Calculated properties

Formula	Symmetry	Method	Result
Ti4AlC2P	P-6m2	r2SCAN	shortest Ti–C distance 2.12 Å; shortest Ti–P distance 2.50 Å; shortest Ti–Al distance 2.89 Å
Cu2 Lu2 O2 S1 Se1	#99	r2SCAN	shortest Lu–O distance 2.18 Å; shortest Cu–S distance 2.35 Å; shortest Cu–Se distance 2.54 Å
F2 Mn3 Np1 O6	#12	r²SCAN+U	shortest Mn–O distance 1.93 Å; shortest Np–O distance 2.05 Å; shortest Mn–F distance 2.14 Å
In1 Ru3 Y4	#123	r2SCAN	shortest Y–Ru distance 2.95 Å; shortest Y–In distance 3.09 Å
Bi1 S4 Ta1	#12	r²SCAN+rVV10	shortest Ta–S distance 2.42 Å; shortest Bi–S distance 2.74 Å
S2 Se2 V5	#12	r2SCAN	shortest V–S distance 2.41 Å; shortest V–Se distance 2.56 Å
Ca8Ag2In	Cm	r2SCAN	shortest Ca–Ag distance 3.07 Å; shortest Ca–In distance 3.19 Å
Pt3 Rh3 V2	#187	r2SCAN	shortest V–Rh distance 2.67 Å; shortest V–Pt distance 2.68 Å
YPdF6	P-1	r2SCAN	shortest Pd–F distance 1.96 Å; shortest Y–F distance 2.14 Å
ZrIrCu2	I4/mmm	r2SCAN	NN Cu–Cu separation 2.69 Å; shortest Zr–Ir distance 2.69 Å
Am2 Ce3 O10	#12	r2SCAN	shortest Am–O distance 2.33 Å; shortest Ce–O distance 2.35 Å
Ce1 Cs2 O4 Sr1	#10	r2SCAN	shortest Ce–O distance 2.20 Å; shortest Sr–O distance 2.54 Å; shortest Cs–O distance 3.01 Å
PdAg7	Fm-3m	r2SCAN	NN Ag–Ag separation 2.88 Å; shortest Pd–Ag distance 2.88 Å
Ag1 La1 Pt1	#51	r2SCAN	NN Ag–Ag separation 2.67 Å; shortest Pt–Ag distance 2.71 Å; shortest La–Pt distance 3.07 Å
Bi5 Pd2	#15	r²SCAN+rVV10	shortest Pd–Bi distance 2.81 Å
TiTa2B6	P6/mmm	r2SCAN	NN B–B separation 1.76 Å; shortest Ti–B distance 2.40 Å; shortest Ta–B distance 2.42 Å